Calculated properties

r²SCAN gives SnIn₄ (space group C2/m) a lattice constant a of 5.606 Å, a b-axis lattice constant of 3.463 Å, a c-axis lattice parameter of 13.69 Å, a crystal density of 7.225 g cm⁻³, an average nearest-neighbor distance of 3.281 Å and a mean separation ⟨d⟩ between tin and its 12 closest neighbors of 3.364 Å.

HSE gives C3Si (space group Pmma) a lowest optical phonon frequency at Γ (imaginary shown as negative) of 261.9 cm⁻¹.

HSE06+D3 predicts that Au2N2C2SO (space group Pm) (+3% biaxial strain in the (001) plane, other dimensions held) has a calculated band gap of 3.08 eV.

HSE predicts that BiYO₂Se (space group Cmcm) has a volume per atom of 17.9 A^3/atom.

PET-MAD-S 1.6 (machine-learned potential) predicts that SrCaAu2P2 (space group P-3m1) has a bulk elastic modulus of 67 GPa.

GGA-PBEsol gives NbTiP₂ (space group P3̄m1) a N(E) within ~0.2 eV of EF of 0.722 states/eV per atom, a mean magnitude of the group velocity on the Fermi surface of 3.134 10⁵ m/s, a G_VRH of 101.5 GPa, a Hill-averaged Young's modulus of 253.2 GPa, a second-order elastic constant C11 of 236.7 GPa and a second-order elastic constant C12 of 81.48 GPa.

AM05 predicts that CuPtScMg (space group F4̄3m) has a N(E) within ~0.2 eV of EF of 0.585 states/eV per atom and a mean magnitude of the group velocity on the Fermi surface of 5.986 10⁵ m/s.

PET-OMat-S (machine-learned potential) gives Ta₂AlScO₈ (space group Imm2) a G_VRH of 97.45 GPa, a Hill-averaged Young's modulus of 251.6 GPa, a Poisson's ratio (Voigt–Reuss–Hill average) of 0.291, a polycrystalline longitudinal sound velocity of 6.952 km/s, a transverse acoustic velocity vT in polycrystalline form of 3.775 km/s and a Debye temperature ΘD from the average sound velocity of 557.6 K.

HSE predicts that LiYSe2 (space group P4/mmm) (on the lattice of LiYS2) has a calculated lowest direct band-gap energy E_dir of 0.713 eV.

PET-OMAD-S (machine-learned potential) predicts that ScBiV2O8 (space group I-4m2) has a transverse acoustic velocity vT in polycrystalline form of 2.873 km/s and a Debye temperature ΘD from the average sound velocity of 410.0 K.

HISS gives Si₆CSn₂Ge₃ (space group C2) a calculated lowest direct band-gap energy E_dir of 0.756 eV.

DFT-LDA gives SnCu₂Te₃ (space group Imm2) ((010) in-plane biaxial strain of +3%, no out-of-plane cell relaxation) a N(E) within ~0.2 eV of EF of 0.186 states/eV per atom, an energy relative to the unstrained structure of 19.53 meV atom⁻¹ and a direction-averaged in-plane stress σip (positive for tension) of 3.453 GPa.

GFN1-xTB (tight binding) gives TiSi₄C₅ (space group I4̄m2) a bulk elastic modulus of 188 GPa.

r²SCAN predicts that In₄N₂PAs (space group P4̄2m) (remark: without LO-TO splitting) has an ω_max(Γ) of 449 cm⁻¹.

WC gives GaHf₂C (space group R3̄m) (remark: doubtful: it includes the strain energy of another functional's geometry) an energy relative to the P63/mmc phase of 17.21 meV atom⁻¹.

HSE predicts that LiNiRhSc (space group F4̄3m) has a volume per atom of 14.0 A^3/atom.

LDA+U gives CdZrSeO6 (space group P312) a bulk elastic modulus of 135 GPa.

r²SCAN predicts that AlNiPtCo₂Si (space group I2₁2₁2₁) ((100)-plane biaxial strain: -0.5%) (remark: without LO-TO splitting) has an ω_max(Γ) of 435 cm⁻¹.

SCAN+rVV10 gives LaNi4Zn (space group Cmmm) a formation energy per atom of -0.31 eV/atom.

r²SCAN+D3(BJ) gives Ag2GaAl2 (space group P-3m1) a N(E) within ~0.2 eV of EF of 0.325 states/eV per atom.

HSE gives ordered In₀.₆Ga₀.₄P₀.₈Sb₀.₂ (space group R3m) ((0001)-plane biaxial strain: -0.8%) a calculated band gap of 0.00 eV.

HSE predicts that W₂MgBaO₈ (space group I4̄m2) has a volume per atom of 16.4 A^3/atom.

GGA-PBEsol gives VNb₄ZrN₆ (space group R3) a second-order elastic constant C33 of 649.5 GPa, a second-order elastic constant C44 of 183.9 GPa, a Poisson's ratio (Voigt–Reuss–Hill average) of 0.251, a polycrystalline longitudinal sound velocity of 8.515 km/s, a transverse acoustic velocity vT in polycrystalline form of 4.909 km/s and a Debye temperature ΘD from the average sound velocity of 745.2 K.

MS-PBEl gives InNbTaC (space group P3̄m1) a calculated band gap of 0.00 eV.

LAK gives Ca2FeCo3Si2P2 (space group C2) (+2.4% biaxial strain in the (001) plane, other dimensions held) a N(E) within ~0.2 eV of EF of 0.381 states/eV per atom.

GGA-PBEsol gives TlPt₂Ti₂Sb (space group I4̄2d) (remark: doubtful) a ⟨ε∞⟩ of 22.12, a lattice thermal conductivity at 300 K, averaged over x, y and z of 8.625 W/m-K, a κ_lat ⊥ c at 300 K of 8.678 W/m-K, a c-axis component of the lattice thermal conductivity tensor at 300 K of 8.518 W/m-K, a mean κ_lat of the monoisotopic crystal at T = 300 K of 8.706 W/m-K and a long-wavelength refractive index n∞ averaged over polarisation directions of 4.703.

HSE gives MoMn2Si (space group Fm-3m) a N(E) within ~0.2 eV of EF of 0.184 states/eV per atom and a mean magnitude of the group velocity on the Fermi surface of 2.231 10⁵ m/s.

N12 gives NiAuCu2 (space group R3m) a volume per atom of 13.0 A^3/atom.

evGW0@r²SCAN predicts that MgBaO₂ (space group P4/nmm) has a calculated band gap of 4.58 eV.

r²SCAN predicts that GaRh₂Ba₂ (space group R3̄m) has a N(E) within ~0.2 eV of EF of 0.553 states/eV per atom.

PET-OMAD-S (machine-learned potential) predicts that ordered GaP₀.₂As₀.₂Sb₀.₆ (space group R3m) ((101̄0)-plane biaxial strain: +1.6%) has a lowest optical phonon frequency at Γ (imaginary shown as negative) of 33.65 cm⁻¹.

PBEsol+D3(BJ) gives GeSe₂O₈ (space group C2/m) a formation energy per atom of -0.75 eV/atom.